amorphous In-Ga oxide (In:Ga = 1:2), O atom (bonded to 2 In and 2 Ga; 2.64 Å from the defect) at an O vacancy holding one H (charge +1; as H on metal; the missing O was bonded to 3 Ga; nearest metals Ga at 1.9 Å, Ga at 2.3 Å, Ga at 2.7 Å, Ga at 2.9 Å and Ga at 2.9 Å) by r2SCAN (remark: not checked against measurements; a learned potential made the glass; without the cell's charged background, about 0.2 eV higher per unit of positive charge; with the core hole its sign may differ) → initial-state ΔBE(O 1s) vs. the O mean in the defect-free film -0.04 eV, initial-state ΔBE(O 1s) vs. the same atom without the defect -0.08 eV